crystal, space group, system, method, remark, result
Ti3Se5, "P-1, No. 2", "neutral selenium vacancy (site 4 of 5), 32-atom supercell, Ti-rich conditions", r²SCAN+SOC, doubtful: it includes the strain energy of another functional's geometry, E_form 1.3 eV
Pt7Ag5, "Cm, No. 8", "iron substituting for platinum (site 5 of 7), on 1 of 21 sublattice sites", HSE, doubtful: it includes the strain energy of another functional's geometry, substitution energy -1.1 eV